Computed values

When Sn replacing Zr (site 3 of 3) in ScZr₅N₆ (scandium zirconium nitride) (#12) (site fraction 1/15) is calculated with DFT-PBEsol, the energy of substitution is 6.1 eV.
When Cu replacing Ir in intermetallic ZrIrRhIn (#119) (site fraction 1/8) is calculated with PET-OMat-S (machine-learned potential), the energy of substitution is 1.2 eV.
We ran DFT-HSE06 on Cu replacing Pd in intermetallic VPd₂Ag (#123) (site fraction 1/16) and found that its energy of substitution is 0.7 eV.
When Al replacing Mg (14-fold site) in intermetallic BaMg₆Sn₂ (#123) (site fraction 1/24) is calculated with rev-vdW-DF2 (remark: doubtful: it includes the strain energy of another functional's geometry), the energy of substitution is 0.3 eV.
When Mn replacing Si in epsilon-CoSi (site fraction 1/16) is calculated with DFT-PBEsol (remark: doubtful), the energy of substitution is 1.9 eV.
When Ga replacing Al (next to 2 Al) in intermetallic Y₃CuAl₃ (#2) (site fraction 1/12) is calculated with DFT-PBEsol, the energy of substitution is -0.6 eV.
We ran SOGGA on Ru replacing Hf in rock-salt HfC (site fraction 1/16) and found that its energy of substitution is 4.3 eV.
When Ga replacing Al (site 3 of 4) in intermetallic NbMoCoAl₉ (#149) (site fraction 1/27) is calculated with DFT-PBEsol, the energy of substitution is 0.3 eV.
When Zn replacing Pd (site 1 of 2) in D022 TaPd₃ (site fraction 1/27) is calculated with MACE-MPA-0 (machine-learned potential), the energy of substitution is 0.4 eV.
We ran PET-MAD-S 1.6 (machine-learned potential) on As replacing Si in SrRhGeSi₂ (#107) (site fraction 1/10) and found that its energy of substitution is -0.2 eV.
When As replacing Si (site 2 of 3) in CoSi₄ (cobalt silicide) (#152) (site fraction 1/24) is calculated with optPBE-vdW (remark: doubtful: it includes the strain energy of another functional's geometry), the energy of substitution is 0.2 eV.
When W replacing Ta in K₃ScTa₂O₉ (potassium scandium tantalum oxide) (#164) (site fraction 1/6) is calculated with AM05 (remark: doubtful: it includes the strain energy of another functional's geometry), the energy of substitution is 0.2 eV.
We ran DFT-PBEsol on Cd substituting for In (6-fold site) in In7Sn3 (P63mc) (1 in 28) and found that its energy of substitution is 0.0 eV.
We ran r²SCAN+D3(BJ) on Si replacing W in 2H-WSe₂ (#194) (site fraction 1/8) and found that its energy of substitution is 3.9 eV.
We ran DFT-r2SCAN on Nb substituting for Ta (next to 8 Co and 4 Ru) in Ta2Ru3Co3 (P-4m2) (1 in 8) and found that its energy of substitution is 0.3 eV.
We ran DFT (LDA) on Ga replacing Te in InSiTe₃ (#162) (site fraction 1/18) (remark: doubtful: it includes the strain energy of another functional's geometry) and found that its energy of substitution is 1.4 eV.